Calculated properties

LaPtBiO6 (P312) | LDA | lowest zone-centre optic mode frequency (negative when imaginary): 89.56 cm⁻¹ | average high-frequency dielectric constant: 6.664 | orientationally averaged refractive index in the long-wavelength limit: 2.581 | signed birefringence (nε − nω): -0.573
Li2GeTe3 (Imm2) | BLYP | lowest zone-centre optic mode frequency (negative when imaginary): 36.84 cm⁻¹
ceria (CeO₂) (Fm3̄m, no. 225), +1.5% biaxial strain in the (111) plane, other dimensions held | PET-OMat-S+D3(BJ) (machine-learned potential) | lowest zone-centre optic mode frequency (negative when imaginary): 249.5 cm⁻¹
Rb₂MgGeTe₄ (I4̄2m, no. 121), -1.6% biaxial strain in the (100) plane | GGA-PBEsol | lowest zone-centre optic mode frequency (negative when imaginary): 40.83 cm⁻¹